Computed values

amorphous InGaZnO_x (In/Ga/Zn molar ratio 2/1/1), O atom (bonded to 2 In and 2 Zn; 3.61 Å from the defect) at interstitial H (charge -1; as H on metal; nearest metals Zn at 1.7 Å, In at 1.9 Å, In at 2.6 Å, Zn at 2.7 Å and In at 3.0 Å)
functional: r²SCAN
remark: such values missed their lab check; a learned potential made the glass; usually not the lowest form at this charge
quadrupole coupling C_Q of ¹⁷O: 3.18 MHz
field-gradient asymmetry η: 0.64

low-density a-InGaZnO4 (ρ = 4.75 g/cm³), O atom (bonded to 1 In, 1 Ga and 1 Zn; 3.89 Å from the defect) at interstitial H (charge +1; as a hydroxyl; nearest metals Zn at 2.3 Å, Zn at 2.4 Å, In at 2.6 Å, Zn at 2.7 Å and Ga at 2.9 Å)
functional: HSE06 on r2SCAN geometries
remark: such values missed their lab check; a learned potential made the glass
quadrupole coupling C_Q of ¹⁷O: -5.54 MHz